DFT results

| Crystal | System | Functional | Remark | Orders of magnitude by which uptake on W(110) is faster than on Si3N4 at 150 °C | Orders of magnitude by which uptake on W(110) is faster than on Si3N4 at 250 °C | Orders of magnitude by which uptake on W(110) is faster than on Si3N4 at 350 °C |
|---|---|---|---|---|---|---|
| bare W(110) versus amorphous Si3N4 with 4.3 NH2 and 4.3 NH per nm² | initial uptake of tetrakis(dimethylamido)molybdenum after the inhibitor aniline (100 Pa; a layer with a one-molecule gap in each cell wherever it stays), precursor at 10 Pa | transition-state theory on optB88-vdW//r2SCAN+rVV10 (no better than guessing on published processes) | r2SCAN+rVV10 missed its lab check on sticking probabilities; first steps on ideal surfaces, not a film's selectivity; one patch of a glass that a learned potential made; the reference surface relaxed to a lower form; the slab has a lower form; this approach missed its lab check on selectivity; uptake on W(110) may be too high | 3.6 | 4.2 | 4.6 |